When a single Bi adatom at a close-packed step of Mo(110) is calculated with transition-state theory on RPBE with r2SCAN+rVV10's prefactor (remark: the same calculation in r2SCAN+rVV10 missed its lab check on barriers), the single-path rate of adatom descent at the step via the hopping mechanism at 25 °C is 2.1 s⁻¹, the single-path rate of adatom descent at the step via the hopping mechanism at 100 °C is 500 s⁻¹, the single-path rate of adatom descent at the step via the hopping mechanism at 250 °C is 250000 s⁻¹ and the single-path rate of adatom descent at the step via the hopping mechanism at 400 °C is 7.7e+06 s⁻¹.